{"formula": "AlTaO4", "sg": "I-4m2", "lab value": "AlTaO4 (alumotantite, Pbcn): density = 7.47 g/cm³", "xc": "DFT (PBEsol)", "theoretical density [g/cm³]": 6.556, "mean NN distance [Å]": 1.935, "lattice parameter a [Å]": 3.810, "unit-cell edge length c [Å]": 9.491, "average of the 6 shortest interatomic distances from the Al site [Å]": 1.935}
{"formula": "As5Hf5O2", "sg": "C2/m, monoclinic", "xc": "DFT (PBEsol)", "theoretical density [g/cm³]": 10.75, "mean NN distance [Å]": 2.379, "lattice parameter a [Å]": 12.27, "length of lattice vector b [Å]": 3.451, "unit-cell edge length c [Å]": 9.635, "conventional unit cell angle β [°]": 100.2}
{"formula": "MnFe2Ge", "sg": "Fm-3m", "xc": "DFT (PBEsol)", "theoretical density [g/cm³]": 8.974, "mean NN distance [Å]": 2.432, "lattice parameter a [Å]": 5.616, "average of the 8 shortest interatomic distances from the Ge site [Å]": 2.432}
{"formula": "AlBiGaInSb4", "sg": "Ama2, orthorhombic", "xc": "r2SCAN meta-GGA", "theoretical density [g/cm³]": 5.514, "mean NN distance [Å]": 2.757, "lattice parameter a [Å]": 9.085, "length of lattice vector b [Å]": 9.081, "unit-cell edge length c [Å]": 13.25}
{"formula": "OW3", "sg": "P-31c, trigonal", "lab value": "OW3 (A15, Pm-3n): density = 14.8 g/cm³", "xc": "DFT (PBEsol)", "theoretical density [g/cm³]": 17.58, "mean NN distance [Å]": 2.186, "lattice parameter a [Å]": 5.113, "unit-cell edge length c [Å]": 9.471, "average of the 2 shortest interatomic distances from the W site [Å]": 2.200}
{"formula": "Ag2Al4CoNi", "sg": "I4mm, tetragonal", "xc": "DFT (PBEsol)", "theoretical density [g/cm³]": 6.717, "mean NN distance [Å]": 2.561, "lattice parameter a [Å]": 4.206, "unit-cell edge length c [Å]": 12.33, "average of the 12 shortest interatomic distances from the Ag site [Å]": 2.732}
{"formula": "Li2InPb", "sg": "Fm-3m", "xc": "DFT (PBE)", "theoretical density [g/cm³]": 6.618, "mean NN distance [Å]": 3.014, "lattice parameter a [Å]": 6.960, "average of the 8 shortest interatomic distances from the In site [Å]": 3.014}
{"formula": "Au2S4SiZn", "sg": "I-42m, tetragonal", "xc": "r2SCAN meta-GGA", "theoretical density [g/cm³]": 6.252, "mean NN distance [Å]": 2.265, "lattice parameter a [Å]": 5.288, "unit-cell edge length c [Å]": 11.69, "average of the 4 shortest interatomic distances from the Si site [Å]": 2.150}
{"formula": "H4Li2Pd", "sg": "I4/mmm, tetragonal", "xc": "r2SCAN meta-GGA", "theoretical density [g/cm³]": 3.182, "mean NN distance [Å]": 1.798, "lattice parameter a [Å]": 4.809, "average of the 8 shortest interatomic distances from the Li site [Å]": 2.205}
{"formula": "face-centered cubic Ta", "lab value": "Ta (bcc, Im-3m): density = 16.65 g/cm³", "xc": "DFT (PBEsol)", "theoretical density [g/cm³]": 16.47, "mean NN distance [Å]": 2.955, "lattice parameter a [Å]": 4.179, "average of the 12 shortest interatomic distances from the Ta site [Å]": 2.955}
{"formula": "FeNi2Rh", "sg": "P3m1, trigonal", "xc": "DFT (PBE)", "theoretical density [g/cm³]": 9.404, "mean NN distance [Å]": 2.525, "lattice parameter a [Å]": 2.608, "unit-cell edge length c [Å]": 8.275, "average of the 12 shortest interatomic distances from the Rh site [Å]": 2.615}
{"formula": "OSSn", "sg": "P4/nmm, tetragonal", "lab value": "OSSn (phase not stated): density = 5.31 g/cm³ (experimental, not X-ray)", "xc": "PBE+D3(BJ)", "theoretical density [g/cm³]": 5.905, "mean NN distance [Å]": 2.395, "lattice parameter a [Å]": 3.552, "unit-cell edge length c [Å]": 7.433, "average of the 4 shortest interatomic distances from the Sn site [Å]": 2.180}
{"formula": "MoPtS3Se", "sg": "Pm, monoclinic", "xc": "r²SCAN+rVV10", "theoretical density [g/cm³]": 6.270, "mean NN distance [Å]": 2.388, "lattice parameter a [Å]": 5.748, "length of lattice vector b [Å]": 3.413, "unit-cell edge length c [Å]": 6.309, "conventional unit cell angle β [°]": 94.13}
{"formula": "ordered BaZr0.5Ti0.5O3", "sg": "P4/mmm, tetragonal", "case": "P4mm starting geometry", "xc": "DFT (PBEsol)", "theoretical density [g/cm³]": 6.170, "mean NN distance [Å]": 2.175, "lattice parameter a [Å]": 4.105, "unit-cell edge length c [Å]": 8.139, "shortest interatomic distance involving Ti [Å]": 1.940}
{"formula": "Si4TiW", "sg": "Amm2, orthorhombic", "xc": "DFT (PBE)", "theoretical density [g/cm³]": 6.720, "mean NN distance [Å]": 2.568, "lattice parameter a [Å]": 3.889, "length of lattice vector b [Å]": 3.382, "unit-cell edge length c [Å]": 12.93, "average of the 10 shortest interatomic distances from the W site [Å]": 2.639}
{"formula": "In3GaSe4", "sg": "I-42m", "xc": "DFT (PBEsol)", "theoretical density [g/cm³]": 5.931, "mean NN distance [Å]": 2.670, "lattice parameter a [Å]": 7.919, "unit-cell edge length c [Å]": 6.519, "average of the 2 shortest interatomic distances from the Se site [Å]": 2.528}
{"formula": "Ca2Si", "sg": "P6_3/mmc, hexagonal", "lab value": "Ca2Si (Pnma): density = 2.12 g/cm³ (X-ray)", "xc": "DFT (PBEsol)", "theoretical density [g/cm³]": 2.380, "mean NN distance [Å]": 3.068, "lattice parameter a [Å]": 5.044, "unit-cell edge length c [Å]": 6.856, "average of the 3 shortest interatomic distances from the Si site [Å]": 2.912}
{"formula": "MoO5V", "sg": "Amm2, orthorhombic", "xc": "DFT (PBEsol)", "theoretical density [g/cm³]": 4.410, "mean NN distance [Å]": 1.853, "lattice parameter a [Å]": 3.704, "length of lattice vector b [Å]": 3.711, "unit-cell edge length c [Å]": 12.43, "average of the 5 shortest interatomic distances from the V site [Å]": 1.870}
{"formula": "Mg3P", "sg": "Pm-3m, cubic", "xc": "r2SCAN meta-GGA", "theoretical density [g/cm³]": 2.316, "mean NN distance [Å]": 2.975, "lattice parameter a [Å]": 4.208, "average of the 12 shortest interatomic distances from the P site [Å]": 2.975}
{"formula": "AsB2Sb", "sg": "R3m, rhombohedral", "xc": "r2SCAN meta-GGA", "theoretical density [g/cm³]": 5.681, "mean NN distance [Å]": 2.121, "lattice parameter a [Å]": 3.558, "unit-cell edge length c [Å]": 17.46, "average of the 4 shortest interatomic distances from the As site [Å]": 2.133}
{"formula": "CrSi6Ta2", "sg": "C222, orthorhombic", "xc": "DFT (PBE)", "theoretical density [g/cm³]": 7.748, "mean NN distance [Å]": 2.518, "lattice parameter a [Å]": 4.657, "length of lattice vector b [Å]": 8.248, "unit-cell edge length c [Å]": 6.499, "average of the 10 shortest interatomic distances from the Ta site [Å]": 2.675}
{"formula": "NiZn2Te3", "sg": "Imm2", "xc": "DFT (PBE)", "theoretical density [g/cm³]": 5.783, "mean NN distance [Å]": 2.555, "lattice parameter a [Å]": 4.263, "length of lattice vector b [Å]": 12.94, "unit-cell edge length c [Å]": 5.957, "average of the 4 shortest interatomic distances from the Ni site [Å]": 2.499}
{"formula": "Hf2O8SiZr", "sg": "P-4m2, tetragonal", "xc": "DFT (PBEsol)", "theoretical density [g/cm³]": 8.008, "mean NN distance [Å]": 1.978, "lattice parameter a [Å]": 3.461, "unit-cell edge length c [Å]": 10.46, "average of the 4 shortest interatomic distances from the Si site [Å]": 1.908}
{"formula": "IrNi3", "sg": "Pmm2, orthorhombic", "xc": "DFT (PBEsol)", "theoretical density [g/cm³]": 13.28, "mean NN distance [Å]": 2.508, "lattice parameter a [Å]": 2.575, "length of lattice vector b [Å]": 4.115, "unit-cell edge length c [Å]": 4.347, "average of the 12 shortest interatomic distances from the Ni site [Å]": 2.534}